Calculated properties

Calculations on AlAgTe2 in R3m, No. 160 with rev-vdW-DF2 yield a ΔHf of -0.04 eV atom⁻¹.
With DFT-LDA, we obtain for B4Ge in R-3m, No. 166 a ΔHf of 0.30 eV atom⁻¹.
Calculations on K5AgSe3 in P-62m with PET-MAD-S 1.6 (machine-learned potential) yield a ΔHf of -1.03 eV atom⁻¹.
With GGA-PBE, we obtain for PdZnO2 in Pmna, No. 53 a ΔHf of -0.89 eV atom⁻¹.
Calculations on K2InBiI6 in Fm-3m with GGA-PBEsol yield a ΔHf of -0.99 eV atom⁻¹.
Calculations on Ni4GeSi3 in R3, No. 146 with GGA-PBEsol yield a ΔHf of -0.42 eV atom⁻¹.
With GGA-PBEsol, we obtain for NbSnBa2O6 in P4/mmm, No. 123 a ΔHf of -2.61 eV atom⁻¹.
Calculations on rock salt GeC in Fm-3m, No. 225 with vdW-DF-cx (remark: doubtful: it includes the strain energy of another functional's geometry) yield a ΔHf of 1.11 eV atom⁻¹.
With GGA-PBE, we obtain for NbW2SnSi5 in Cm (remark: doubtful: it includes the strain energy of another functional's geometry) a ΔHf of -0.21 eV atom⁻¹.
Calculations on Pb11Si in P1, No. 1 with GGA-PBE yield a ΔHf of 0.09 eV atom⁻¹.
Calculations on InAl5Sb6 in P31m with PBEsol+D3 yield a ΔHf of -0.10 eV atom⁻¹.
With MACE-MPA-0 (machine-learned potential), we obtain for YInN2 in P4/mmm a ΔHf of -0.71 eV atom⁻¹.